DFT results

Q: What does DFT-r2SCAN give for hafnium at the tantalum position (Hf_Ta) (next to 8 Ta) in Ta7Mo (Cmmm) (doped with 14.3% hafnium)?
A: The average DOS within approximately ±0.4 eV of the Fermi level is 1.149 states/eV per atom.

Task: estimate the r²SCAN+D3(BJ) result for the (010) surface of Zr2ZnSi (Amm2) (5.7 Å film).
Answer: surface energy γ 2.5 J/m2